crystal	case	method	remark	result
a-In–Ga–Zn–O with cation ratio In:Ga:Zn = 1:1:2	O atom (bonded to 2 Ga and 1 Zn at 1.86 to 1.99 Å), defect-free, melt-quenched sample 8	HSE06 on r2SCAN geometries	such values missed their lab check; a learned potential made the glass	nuclear quadrupole coupling constant C_Q of ¹⁷O 5.40 MHz
amorphous Ga-Zn mixed oxide with a molar Ga-to-Zn ratio of 1:2	O atom (bonded to 2 Ga and 2 Zn at 1.89 to 2.06 Å), defect-free, melt-quenched sample 3	HSE06 on r2SCAN geometries	such values missed their lab check; a learned potential made the glass	nuclear quadrupole coupling constant C_Q of ¹⁷O -1.58 MHz
amorphous In-Ga mixed oxide with a molar In-to-Ga ratio of 3:1	O atom (bonded to 4 In; 3.38 Å from the defect) at an O vacancy holding one H (charge +1; as H on metal; the missing O was bonded to 3 In and 1 Ga; nearest metals Ga at 1.8 Å, In at 2.2 Å, In at 2.3 Å, In at 2.8 Å and Ga at 3.4 Å)	HSE06 on r2SCAN geometries	such values missed their lab check; a learned potential made the glass	nuclear quadrupole coupling constant C_Q of ¹⁷O -2.50 MHz
a-In–Ga–Zn–O with cation ratio In:Ga:Zn = 3:2:1	O atom (bonded to 1 In and 2 Ga; 2.62 Å from the defect) at an O vacancy with one H 2.9 Å away (charge -1; as H on metal; the missing O was bonded to 1 In, 1 Ga and 2 Zn; the metals nearest to the vacant site are Ga at 1.7 Å, In at 1.9 Å, Zn at 2.2 Å, Zn at 2.3 Å and In at 3.6 Å)	r²SCAN	such values missed their lab check; a learned potential made the glass; it may ionize in a larger cell; metals trap two of the electrons, and in HSE06 such forms are almost never as stable as charge +1; the sign means little, as η is near 1	nuclear quadrupole coupling constant C_Q of ¹⁷O -4.39 MHz; η_Q 0.95
amorphous In-Zn oxide (In:Zn = 1:2)	O atom (bonded to 1 In and 3 Zn; 2.99 Å from the defect) at an O vacancy holding two H (charge +2; as one H on metal and a hydroxyl; the missing O was bonded to 2 In and 2 Zn; nearest metals Zn at 1.9 Å, In at 2.4 Å, Zn at 2.7 Å, In at 2.7 Å and Zn at 3.1 Å)	HSE06 on r2SCAN geometries	such values missed their lab check; a learned potential made the glass	nuclear quadrupole coupling constant C_Q of ¹⁷O -3.97 MHz
amorphous In-Ga mixed oxide with a molar In-to-Ga ratio of 1:5	O atom (bonded to 1 In and 2 Ga; 2.72 Å from the defect) at interstitial H (charge -1; as H on metal; nearest metals Ga at 1.5 Å, In at 2.2 Å, Ga at 2.7 Å, Ga at 3.1 Å and Ga at 3.2 Å)	LAK on r2SCAN geometries	such values missed their lab check; a learned potential made the glass; usually not the lowest form at this charge	nuclear quadrupole coupling constant C_Q of ¹⁷O -5.02 MHz
amorphous In-Ga oxide (In:Ga = 1:2)	O atom (bonded to 1 In and 2 Ga at 1.77 to 2.08 Å), defect-free, quenched sample 5	HSE06 on r2SCAN geometries	such values missed their lab check; a learned potential made the glass	nuclear quadrupole coupling constant C_Q of ¹⁷O 4.54 MHz
a-In–Ga–Zn–O with cation ratio In:Ga:Zn = 2:3:1	O atom (bonded to 2 In, 1 Ga and 1 Zn; 3.01 Å from the defect) at an O vacancy (charge 0; the missing O was bonded to 2 In and 2 Ga; nearest metals Ga at 1.6 Å, In at 1.8 Å, In at 2.5 Å, Ga at 2.8 Å and Zn at 2.9 Å)	HSE06 on r2SCAN geometries	such values missed their lab check; a learned potential made the glass; the sign means little, as η is near 1	nuclear quadrupole coupling constant C_Q of ¹⁷O -2.40 MHz
amorphous In-Ga mixed oxide with a molar In-to-Ga ratio of 2:1	O atom (bonded to 4 In; 3.26 Å from the defect) at interstitial H (charge -1; as H on metal; nearest metals In at 1.7 Å, Ga at 2.6 Å, In at 2.8 Å, In at 3.0 Å and In at 3.4 Å)	LAK on r2SCAN geometries	such values missed their lab check; a learned potential made the glass; usually not the lowest form at this charge; includes a lasting rearrangement of the glass	nuclear quadrupole coupling constant C_Q of ¹⁷O 3.83 MHz
amorphous Ga₂O₃	O atom (bonded to 3 Ga; 3.39 Å from the defect) at an O vacancy (charge 0; the missing O was bonded to 3 Ga; nearest metals Ga at 1.6 Å, Ga at 1.8 Å, Ga at 2.1 Å, Ga at 3.1 Å and Ga at 3.3 Å)	LAK on r2SCAN geometries	such values missed their lab check; a learned potential made the glass	nuclear quadrupole coupling constant C_Q of ¹⁷O 4.76 MHz
amorphous Ga-Zn oxide (Ga:Zn = 1:1)	O atom (bonded to 3 Ga; 2.85 Å from the defect) at an O vacancy holding one H (charge +1; as H on metal; the missing O was bonded to 2 Ga and 1 Zn; nearest metals Ga at 1.8 Å, Zn at 2.1 Å, Ga at 2.8 Å, Zn at 2.9 Å and Ga at 3.2 Å)	r²SCAN	such values missed their lab check; a learned potential made the glass	nuclear quadrupole coupling constant C_Q of ¹⁷O 5.53 MHz; η_Q 0.18
amorphous InGaZnO4 (cooled at 270 K/ps)	O atom (bonded to 2 Ga and 2 Zn; 3.54 Å from the defect) at an O vacancy with one H 3.0 Å away (charge -1; as H on metal; the missing O was bonded to 1 In, 1 Ga and 1 Zn; the metals nearest to the vacant site are Zn at 1.6 Å, In at 2.0 Å, Ga at 2.5 Å, Zn at 3.1 Å and Zn at 3.5 Å)	HSE06 on r2SCAN geometries	such values missed their lab check; a learned potential made the glass; it may ionize in a larger cell; metals trap two of the electrons, and in HSE06 such forms are almost never as stable as charge +1; includes a lasting rearrangement of the glass	nuclear quadrupole coupling constant C_Q of ¹⁷O -2.54 MHz
amorphous Ga-Zn mixed oxide with a molar Ga-to-Zn ratio of 2:1	O atom (neighbours Ga at 1.82 Å (which has 4 O), Ga at 1.82 Å (4 O), Zn at 2.39 Å (5 O); 2.96 Å from the defect) at interstitial H (charge -1; as H on metal; nearest metals Ga at 1.5 Å, Ga at 2.5 Å, Ga at 2.8 Å, Ga at 3.0 Å and Ga at 3.1 Å)	r²SCAN	such values missed their lab check; a learned potential made the glass; usually not the lowest form at this charge	nuclear quadrupole coupling constant C_Q of ¹⁷O -6.19 MHz; η_Q 0.69
a-In–Ga–Zn–O with cation ratio In:Ga:Zn = 2:1:3	O atom (bonded to 2 In and 2 Zn; 3.83 Å from the defect) at interstitial H (charge -1; as H on metal; nearest metals Zn at 1.9 Å, In at 1.9 Å, Zn at 2.1 Å, Zn at 2.2 Å and In at 3.4 Å)	r²SCAN	such values missed their lab check; a learned potential made the glass; usually not the lowest form at this charge; includes a lasting rearrangement of the glass	nuclear quadrupole coupling constant C_Q of ¹⁷O 2.38 MHz; η_Q 0.81
amorphous In-Zn oxide (In:Zn = 1:5)	O atom (bonded to 1 In and 3 Zn; 3.74 Å from the defect) at an O vacancy (charge 0; the missing O was bonded to 2 In and 2 Zn; nearest metals In at 1.7 Å, Zn at 1.9 Å, Zn at 2.1 Å, In at 2.9 Å and Zn at 3.2 Å)	r²SCAN	such values missed their lab check; a learned potential made the glass; it may ionize in a larger cell	nuclear quadrupole coupling constant C_Q of ¹⁷O 2.61 MHz; η_Q 0.10
amorphous In-Zn mixed oxide with a molar In-to-Zn ratio of 5:1	O atom (bonded to 2 In and 2 Zn; 3.44 Å from the defect) at an O vacancy holding one H (charge +1; as H on metal; the missing O was bonded to 2 In and 1 Zn; nearest metals Zn at 1.9 Å, In at 2.2 Å, In at 2.5 Å, Zn at 3.2 Å and In at 3.2 Å)	LAK on r2SCAN geometries	such values missed their lab check; a learned potential made the glass	nuclear quadrupole coupling constant C_Q of ¹⁷O 3.06 MHz
amorphous Ga-Zn mixed oxide with a molar Ga-to-Zn ratio of 5:1	O atom (bonded to 3 Ga; 2.71 Å from the defect) at an O vacancy holding two H (charge +2; as one H on metal and a hydroxyl; the missing O was bonded to 2 Ga and 1 Zn; nearest metals Ga at 1.8 Å, Ga at 2.1 Å, Zn at 2.5 Å, Ga at 2.9 Å and Ga at 3.1 Å)	r²SCAN	such values missed their lab check; a learned potential made the glass	nuclear quadrupole coupling constant C_Q of ¹⁷O 5.81 MHz; η_Q 0.23
amorphous In-Zn mixed oxide with a molar In-to-Zn ratio of 1:3	O atom (bonded to 1 In and 3 Zn at 1.92 to 2.43 Å), defect-free, melt-quenched sample 6	HSE06 on r2SCAN geometries	such values missed their lab check; a learned potential made the glass	nuclear quadrupole coupling constant C_Q of ¹⁷O 3.45 MHz
a-In–Ga–Zn–O with cation ratio In:Ga:Zn = 5:1:6	O atom (bonded to 2 In and 2 Zn; 2.76 Å from the defect) at interstitial H (charge -1; as a hydroxyl; nearest metals Zn at 2.2 Å, Zn at 2.4 Å, In at 2.5 Å, Zn at 2.7 Å and In at 2.7 Å)	r²SCAN	such values missed their lab check; a learned potential made the glass; it may ionize in a larger cell; metals trap two of the electrons, and in HSE06 such forms are almost never as stable as charge +1	nuclear quadrupole coupling constant C_Q of ¹⁷O 4.36 MHz; η_Q 0.45
a-In–Ga–Zn–O with cation ratio In:Ga:Zn = 2:1:1	O atom (neighbours Ga at 1.87 Å (which has 4 O), Ga at 1.88 Å (4 O), Zn at 2.06 Å (4 O), In at 2.35 Å (6 O); 3.94 Å from the defect) at an O vacancy holding one H (charge +1; as H on metal; the missing O was bonded to 1 In and 2 Ga; nearest metals Ga at 1.7 Å, Ga at 2.2 Å, In at 2.3 Å, In at 3.0 Å and Zn at 3.4 Å)	r²SCAN	such values missed their lab check; a learned potential made the glass	nuclear quadrupole coupling constant C_Q of ¹⁷O -2.65 MHz; η_Q 0.52
a-In–Ga–Zn–O with cation ratio In:Ga:Zn = 2:1:2	O atom (bonded to 2 In, 1 Ga and 1 Zn; 2.82 Å from the defect) at an O vacancy (charge 0; the missing O was bonded to 2 In, 1 Ga and 1 Zn; nearest metals Zn at 1.5 Å, Ga at 1.6 Å, In at 2.7 Å, In at 2.7 Å and Zn at 3.2 Å)	HSE06 on r2SCAN geometries	such values missed their lab check; a learned potential made the glass	nuclear quadrupole coupling constant C_Q of ¹⁷O -2.51 MHz
amorphous In-Ga-Zn oxide (In:Ga:Zn = 3:1:2)	O atom (bonded to 1 In and 3 Zn; 3.91 Å from the defect) at an O vacancy (charge +2; the missing O was bonded to 2 In and 1 Zn; nearest metals Zn at 2.2 Å, In at 2.6 Å, In at 2.6 Å, Zn at 2.9 Å and In at 3.1 Å)	HSE06 on r2SCAN geometries	such values missed their lab check; a learned potential made the glass	nuclear quadrupole coupling constant C_Q of ¹⁷O 3.62 MHz
amorphous In-Zn mixed oxide with a molar In-to-Zn ratio of 2:1	O atom (bonded to 4 In at 2.08 to 2.31 Å), defect-free, melt-quenched sample 4	r²SCAN	such values missed their lab check; a learned potential made the glass	nuclear quadrupole coupling constant C_Q of ¹⁷O -2.56 MHz; η_Q 0.43
amorphous In-Ga mixed oxide with a molar In-to-Ga ratio of 1:1	O atom (bonded to 2 In and 1 Ga; 3.05 Å from the defect) at an O vacancy (charge 0; the missing O was bonded to 1 In and 2 Ga; nearest metals Ga at 1.4 Å, In at 1.9 Å, Ga at 2.2 Å, In at 3.6 Å and Ga at 3.7 Å)	HSE06 on r2SCAN geometries	such values missed their lab check; a learned potential made the glass	nuclear quadrupole coupling constant C_Q of ¹⁷O 2.28 MHz